low-density a-InGaZnO4 model with ρ = 5.53 g·cm⁻³, O atom (neighbours Ga at 1.81 Å (which has 3 O), In at 2.16 Å (5 O), In at 2.18 Å (6 O); 3.17 Å from the defect) at an O vacancy (charge +1; the missing O was bonded to 3 In and 1 Ga; nearest metals In at 1.8 Å, Ga at 2.0 Å, In at 2.5 Å, In at 2.6 Å and Zn at 3.2 Å) | LAK on r²SCAN geometries (remark: not checked against measurements; a learned potential made the glass; this form is never the stable one in HSE06) | isotropic ¹⁷O hyperfine coupling -34.1 MHz | principal ¹⁷O hyperfine value (smallest in size) -22.7 MHz | principal ¹⁷O hyperfine value (middle in size) -23.0 MHz | principal ¹⁷O hyperfine value (largest in size) -56.5 MHz